HSE06 hybrid DFT run on orthorhombic Ti2VO6 (space group Pnnm), (100) surface, film thickness 7.0 Å finished: net spin moment = 0.11 μB per atom
WC run on trigonal MgSnCoF6 (space group P312) finished: net spin moment = 0.33 μB per atom
DFT-LDA run on AgRh3Ni5 (space group Fmm2) finished: net spin moment = 0.56 μB per atom
HSE06 hybrid DFT run on monoclinic TiMnSe4 (space group C2/m), free-standing 2D crystal, N = 2 layers finished: net spin moment = 0.52 μB per atom
GGA-PBEsol run on triclinic Mn2FePtNi4 (space group P-1) finished: net spin moment = 1.26 μB per atom
HSE06 hybrid DFT run on rhombohedral NiGeO3 (space group R-3), (0001) surface, film thickness 13.6 Å finished: net spin moment = 0.40 μB per atom
MS0 run on tetragonal Fe7Co (space group I4/mmm) finished: net spin moment = 2.41 μB per atom
PBEsol+D3(BJ)-ATM run on tetragonal Np2Rh2In (space group P4/mbm) finished: net spin moment = 1.34 μB per atom
mTASK run on RbUO3 (space group Pm-3m) finished: net spin moment = 0.20 μB per atom
r2SCAN meta-GGA run on monoclinic FeCo2 (space group C2/m), (001) surface, film thickness 15.8 Å finished: net spin moment = 2.19 μB per atom
vdW-DF-C09 run on rhombohedral CrSb3S8 (space group R-3m), free-standing 2D crystal, N = 2 layers finished: net spin moment = 0.11 μB per atom
r2SCAN meta-GGA run on monoclinic CrPd2Au6 (space group C2/m), (010) surface, film thickness 4.0 Å (remark: not the ground state) finished: net spin moment = 0.51 μB per atom
GGA-PBEsol run on tetragonal TiFe2In (space group P4/mmm), (110) surface, film thickness 8.5 Å (remark: doubtful) finished: net spin moment = 0.70 μB per atom
GGA-PBEsol run on rhombohedral BaIrRhCu (space group R3m), (11-20) surface, film thickness 6.5 Å finished: net spin moment = 0.00 μB per atom
TM run on cubic NbMnRuIr (space group F-43m) finished: net spin moment = 1.19 μB per atom
PBEsol+SOC run on TlCoCl3 (space group P63/mmc), (10-10) surface, 5.9 Å film finished: net spin moment = 0.60 μB per atom
HSE06 hybrid DFT run on Ta4Mo, (001) film, about 8 Å thick ({100} on the underlying cubic axes), with Zr for the outermost Ta finished: net spin moment = 0.13 μB per atom
r2SCAN meta-GGA run on ScCoC2, thin (100)-oriented layer, approx. thickness 12 Å, Fe instead of the outermost Co (remark: doubtful) finished: net spin moment = 0.09 μB per atom
HSE06 hybrid DFT run on cubic HfTaMn2 (space group Fm-3m) finished: net spin moment = 0.12 μB per atom
GGA-PBEsol run on hexagonal ScFe5 (space group P6/mmm) finished: net spin moment = 1.42 μB per atom
DFT-LDA run on rhombohedral NiGaF6 (space group R-3), (10-10) surface, film thickness 4.2 Å finished: net spin moment = 0.29 μB per atom
r2SCAN+D3(BJ)-ATM run on Ca2ScOsO6 (space group P21/c), (010) surface, 11.2 Å film (remark: not the ground state) finished: net spin moment = 0.30 μB per atom
GGA-PBEsol run on dittmarite-type KH2MnPO5, (100) surface, film thickness 5.7 Å (remark: not the ground state) finished: net spin moment = 0.50 μB per atom
GGA-PBEsol run on orthorhombic MnCr2WO8 (space group Cmmm), (100) surface, film thickness 9.5 Å (remark: not the ground state) finished: net spin moment = 0.72 μB per atom
r2SCAN+SOC run on tetragonal Np2Pt2In (space group P4/mbm), (100) surface, film thickness 3.8 Å finished: net spin moment = 1.65 μB per atom
r2SCAN meta-GGA run on rhombohedral Co2PtNi3 (space group R-3m), (0001) surface, film thickness 12.4 Å finished: net spin moment = 1.11 μB per atom
HSE06 hybrid DFT run on GdVO4, (100) film, about 7 Å thick, with S for the outermost O finished: net spin moment = 1.17 μB per atom
r2SCAN meta-GGA run on tetragonal NiAg2Cu4 (space group I4mm), (100) surface, film thickness 4.1 Å finished: net spin moment = 0.10 μB per atom
HSE06 hybrid DFT run on Mn2ZrGe2, thin (100)-oriented layer, slab thickness of about 8 Å, surface indexed in the ordered cell finished: net spin moment = 1.34 μB per atom
BEEF-vdW run on Mn4ZnGaC2 (space group P-6m2) finished: net spin moment = 0.95 μB per atom
HSE06 hybrid DFT run on CrNiP (space group Pnma), (001) surface, 6.7 Å film (remark: not the ground state) finished: net spin moment = 1.03 μB per atom
r2SCAN+rVV10 run on L12 Fe3Pt (space group Pm-3m), (311) surface, 5.5 Å film finished: net spin moment = 2.44 μB per atom